First-principles data

r²SCAN gives SrPdZnGe₂ (I-4m2, No. 119) a mean net atomic charge of Sr from Bader analysis of 1.38 e, a mean net atomic charge of Pd from Bader analysis of -0.63 e, a mean net atomic charge of Zn from Bader analysis of 0.20 e and a mean net atomic charge of Ge from Bader analysis of -0.48 e.
r²SCAN+rVV10 gives NdI₂Br (C2/m, No. 12) a shortest Nd–Br bond length of 2.90 angstrom and a shortest Nd–I bond length of 3.12 angstrom.
r²SCAN gives LiZrNiAl (F-43m) a shortest Li–Al bond length of 2.65 angstrom, a shortest Li–Zr bond length of 2.65 angstrom and a shortest Zr–Ni bond length of 2.65 angstrom.
r²SCAN predicts that Ni₂CoTe₂ (Ibam, No. 72) has a tellurium 5p occupation number per atom of 4.2 and an EF-referenced center of mass of the occupied Te 5p partial DOS of -4.87 eV.